Computed values

| Crystal | Symmetry | System | Functional | Remark | Result |
|---|---|---|---|---|---|
| interstitial C atom close to the interface between SiO2 and 4H-SiC(11-20) | - | 0.9 Å into the amorphous SiO2 from interface 1, bonded to 1 C + 1 O at charge +2, bonded to 1 O at charge -2 | HSE06 | one site in one model; the defect moves or rebonds away from this site; its depth differs with its charge; this method missed its lab check | isotropic C-13 hyperfine coupling of the atom with the largest spin density, charge state -1 610.2 MHz |
| tetragonal (P42/nmc) Hf0.5Zr0.5O2 with Ce on 6.25% of the cation sites | - | stress-free, one quasi-random Hf15Zr15Ce2O64 cell | HSE06 on r2SCAN+rVV10 geometries | the same calculation in r2SCAN+rVV10 missed its lab check | ΔE vs. Pca2_1 43.5 meV per formula unit |
| Ti | P6_3/mmc | close-packed ledges of alternating A and B character on the (0001) surface plane, unreconstructed monatomic steps, vicinal (01-19) surface, terrace width 11.3 Å, averaged over the two alternating steps | PBEsol | the same calculation in r2SCAN+rVV10 missed its lab check | step energy per repeat unit along the edge 236 meV; step line energy 81.3 meV/Å |
| the gas-phase ion-pair formation e⁻ + Ir(MeCp)(chd) → Ir(MeCp)⁻ + chd⁺ + e⁻ | - | chd: 1,3-cyclohexadiene | B2GP-PLYP-D3(BJ)//ωB97X-D3(BJ) | not checked against measurements | thermodynamic threshold energy at 0 K 12.15 eV |
| gas-phase DEA channel Os(OH)2 + e⁻ → Os(OH) + OH⁻ | - | - | PBE0-D3(BJ)//ωB97X-D3(BJ) | not checked against measurements; a ground state's spin is unsure | thermodynamic threshold energy at 0 K 2.69 eV |
| Si2N2O layer on the (001) surface of silicon | - | N atom (bonded to 1 H at 1.02 Å and 2 Si at 1.74 to 1.75 Å; 4.6 Å into the amorphous Si2N2O from the interface) in a stack | HSE06 | one small model of the interface | ground-state IAO charge of N -1.03 e |
| gaseous Al(nPr)Cl2 | - | name: dichloro(propyl)aluminium | r2SCAN-D4//ωB97X-D3(BJ) | this method's mean absolute error is over its lab check's limit | first vertical ionization energy 9.90 eV |
| clean Mo(110) surface | - | trimethylindium adsorbed on a full inhibitor layer of (dimethylamino)trimethylsilane (bound by SiMe3(NMe2) → SiC5H14N* + ½ H2; 2.0 per nm²), less one molecule per cell,, in-plane cell area 1.54 nm², pressure of the gas 10 Pa | transition-state theory on optB88-vdW//r2SCAN+rVV10 | not checked against measurements; with estimated vibrations | log10(θ) at adsorption-desorption equilibrium for the intact molecule, 250 °C, reactions ignored -6.3 |
| free-standing monolayer 2H-WTe2 | - | - | HSE06 | such values missed their lab check | VBM relative to the vacuum level -5.00 eV |
| Al(C2H5)F(ads) on Al3Ta(110) with Al termination | - | - | RPBE//rev-vdW-DF2 | the same calculation in rev-vdW-DF2 missed its lab check | reaction energy to form it from solid aluminum and gaseous CH4, HF and H2 -0.21 eV |
| gas-phase reaction e + GeCl2Br → GeClBr + Cl⁺ + 2e | - | - | CCSD(T)//ωB97X-D3(BJ) | not checked against measurements | thermodynamic threshold energy at 0 K 14.83 eV |
| the gas-phase dissociative ionization e⁻ + CH3CHF → CH3CF⁺ + H + 2 e⁻ | - | parent molecule: 1-fluoroethyl radical | B2GP-PLYP-D3(BJ)//ωB97X-D3(BJ) | not checked against measurements | thermodynamic threshold energy at 0 K 12.63 eV |
| BeO | P6_3mc | IDB* configuration of the (10-10) inversion domain boundary, 2% biaxial tensile strain in the plane | LDA on r2SCAN geometries | not checked against measurements | fault energy per unit area 173 mJ/m² |
| α-GaN | - | germanium-vacancy pair (Ge_{Ga}–V_{Ga}), charge +1, spin 3/2, about C1 symmetry, nucleus: Ga with 4 N at 1.92 to 1.97 Å, 4.77 Å from the atom with the most spin | HSE06 | the ground state is unsure; the isotropic part lacks core polarization | Fermi contact term for ⁶⁹Ga -34.4 MHz; b(⁶⁹Ga) (axial hf term, A∥ = a + 2b) 0.27 MHz |
| aqueous conversion of [Zr(HPO4)(H2PO4)(OH)(H2O)5] (dodecahedral, singlet, ligand bound by 2 phosphoryl O, protonated at phosphoryl O ×3) to [Zr(HPO4)(H2PO4)(OH)(H2O)3] (pentagonal bipyramidal, singlet, ligand bound by 3 phosphoryl O, protonated at phosphoryl O ×3) | - | balanced by liquid water; ligand, in any protonation state: phosphate | ωB97M-V/SMD//B3LYP-D4 with 12 explicit outer waters and a learned potential's vibrations | not checked against measurements; unsure by about 10 kJ/mol | standard Gibbs energy difference (products − reactants) at 25 °C 6.0 kJ/mol |
| single K atom on free-standing monolayer 1H-MoSe2 with one Se of the top layer substituted by O | - | as-landed position, atom supplied from below | r2SCAN+rVV10 | the spin state depends on the k-mesh | Hirshfeld spin population of K, N↑ − N↓ 0.00 Bohr magnetons; net spin moment 1 Bohr magnetons |